Calculated properties

formula	space group	system	theory	remark	result
Cu2Bi2O2TeSe	P4mm, no. 99	(102) facet, terminated by O over Cu and Te, from the bulk band edges	r2SCAN meta-GGA	-	electron affinity χ 4.19 eV
AuLaO3	Pbcm, no. 57	-	r2SCAN meta-GGA	-	distance between the nearest gold and oxygen atoms 1.98 Å; distance between the nearest lanthanum and oxygen atoms 2.43 Å
CoNiMnGa	Fm-3m, no. 225	substitutionally disordered alloy	r2SCAN meta-GGA	-	average nearest-neighbor distance d(Co–Mn) 2.47 Å; average nearest-neighbor distance d(Co–Ga) 2.47 Å; average nearest-neighbor distance d(Ni–Mn) 2.49 Å; average nearest-neighbor distance d(Ni–Ga) 2.49 Å
CoNbB2	Pnma, no. 62	(101) facet, terminated by 2 Co over 2 B	r2SCAN meta-GGA	-	workfunction 4.31 eV
Tl5Te2Cl	I4/mcm, no. 140	(001) facet, terminated by half a layer of Cl over 2 Tl, from the bulk band edges	HSE06 hybrid DFT	-	ionization potential 3.93 eV
As2Te0.333Se2.667	C2/m	random alloy	r2SCAN+rVV10	-	average nearest-neighbor distance d(As–Te) 2.78 Å; average nearest-neighbor distance d(As–Se) 2.63 Å
NiGe2	Cmce, no. 64	(001) facet, terminated by 2 Ge over Ge	r2SCAN meta-GGA	-	workfunction 4.61 eV
FeSi-type RuSi	-	(100) facet, terminated by Ru over Si, from the bulk band edges	r2SCAN meta-GGA	-	ionization potential 4.71 eV
Ta4Ba5O15	P-3m1, no. 164	interstitial oxygen	r2SCAN with HSE06 band edges	-	N_unpaired (q = +4) 0.00; N_unpaired (q = +3) 1; N_unpaired (q = +2) 0.00; N_unpaired (q = +1) 1; N_unpaired (q = 0) 0.00; N_unpaired (q = -2) 0.00
M-type TaTbO4	-	tantalum-site titanium	r2SCAN with HSE06 band edges	further charges may be stable	N_unpaired (q = +2) 1; N_unpaired (q = 0) 1; N_unpaired (q = -1) 0.00; N_unpaired (q = -2) 1
PdTa2S6	C2/m, no. 12	-	r2SCAN+rVV10	-	formation energy from the elements -0.98 eV/atom
GaN	-	gallium-site bismuth, growth conditions giving the lowest defect formation energy	r2SCAN with HSE06 band edges	further charges may be stable	defect formation energy ΔHD,q (q = +2, EF = EV) 1.69 eV; defect formation energy ΔHD,q (q = +1, EF = EV) 2.91 eV; defect formation energy ΔHD,q (q = 0, EF = EV) 4.87 eV
Au5Ba	P6/mmm, no. 191	neutral barium vacancy, Ba-rich limit	r2SCAN meta-GGA	-	formation energy E_f 3.20 eV
Si	-	substitutional selenium next to a lattice vacancy	HSE06 hybrid DFT	-	E_bind (EF at the VBM, isolated defects minus complex) 1.68 eV; E_bind (EF at midgap, isolated defects minus complex) 2.48 eV; E_bind (neutral pair from neutral constituents, isolated defects minus complex) 2.81 eV
Zn6La2Ge3	P-62m, no. 189	Hf as a dilute alloying solute	r2SCAN meta-GGA	it replaces La	solution enthalpy at the solid solubility limit 1.67 eV; volume change of the host lattice -15.6 Å³ per solute atom
RuTaAs	F-43m, no. 216	(100) facet, terminated by half a layer of Ru over TaAs, from the bulk band edges	r2SCAN meta-GGA	-	electron affinity χ 3.45 eV